Calculated properties

[LAK ΔSCF on r²SCAN geometries] low-density amorphous InGaZnO4 (5.24 g/cm³), O atom (of a hydroxyl; neighbours Zn at 1.97 Å (which has 5 O), In at 2.14 Å (6 O); H at 0.978 Å; 0.98 Å from the defect) at interstitial H (charge -1; as a hydroxyl; nearest metals Zn at 2.5 Å, In at 2.7 Å, In at 2.9 Å, Zn at 3.0 Å and In at 3.4 Å) (remark: a learned potential made the glass; the structure isn't a minimum in HSE06; it may ionize in a larger cell; metals trap two of the electrons, and in HSE06 such forms are almost never as stable as charge +1; without the cell's charged background, about 0.2 eV higher per unit of positive charge): core-level O 1s binding-energy shift (relative to its element's mean in the defect-free film) = 0.12 eV